Calculated properties

* KLaZr2O6 [I-42m], +2.4% biaxial strain in the (001) plane: r²SCAN a-axis length 5.884 Å, lattice constant c 8.296 Å, ρ_calc 5.277 g/cm3, average nearest-neighbor distance ⟨d_NN⟩ 2.212 Å, shortest Zr–X distance (X in the first shell) 2.074 Å, maximum first-shell bond length around zirconium 2.141 Å
* Zn8S7Se [P3m1], at 15 GPa: GGA-PBEsol effective mass of electrons 0.19 m_e
* Pb2AlTaO6 [No. 123]: rev-vdW-DF2 ρ_calc 9.651 g/cm3, average nearest-neighbor distance ⟨d_NN⟩ 2.094 Å, a-axis length 3.967 Å, lattice constant c 7.855 Å, mean bond length between the Al site and its 5 nearest neighbours 1.963 Å
* NbTaC2 [No. 123]: optB86b-vdW min. optical phonon freq. at Γ (imag. as negative) 177.3 cm^-1
* SnSi4C5 [No. 156], +1.5% biaxial strain parallel to (0001): MACE-MPA-0 (machine-learned potential) cell volume per atom 11.9 Å3/atom
* TaAs2 [C2/m], +1.6% biaxial strain in the (010) plane: PET-OMAD-S+D3(BJ) (machine-learned potential) cell volume per atom 17.4 Å3/atom
* lanthanum scandate [No. 140]: GGA-PBE ρ_calc 5.745 g/cm3, average nearest-neighbor distance ⟨d_NN⟩ 2.159 Å, a-axis length 5.731 Å, lattice constant c 8.163 Å, mean bond length between the La site and its 4 nearest neighbours 2.489 Å [experimental value: LaScO3 (perovskite, Pnma): density 5.786 g/cm³ (from unit-cell volume)]
* LaTa3O9 [C2/m], +1% uniaxial strain along [010]: rev-vdW-DF2 (remark: doubtful) effective mass of electrons 0.47 m_e
* CsPbBrCl2 [No. 123], -3% biaxial strain parallel to (100): r²SCAN cell volume per atom 36.3 Å3/atom
* Pd2CuIn [No. 187], at 4 GPa: r²SCAN calculated band gap E_g 0.00 eV
* Hf3Nb4C3N4 [No. 8], +0.5% [010] uniaxial strain: SevenNet-l3i5 (machine-learned potential) cell volume per atom 11.6 Å3/atom
* CoNi4Si10 [No. 71], +2% [001] uniaxial strain: GFN1-xTB (tight binding) cell volume per atom 14.7 Å3/atom
* Nb5C2N3 [No. 166]: rSCAN calculated band gap E_g 0.00 eV
* double perovskite Ba2CaTeO6: HSE06@PBE calculated band gap E_g 5.09 eV
* Cs2Pb2Cl3I3 [P-4m2]: HSE calculated band gap E_g 2.60 eV
* InGaAlP3 [No. 156]: BLYP cell volume per atom 24.2 Å3/atom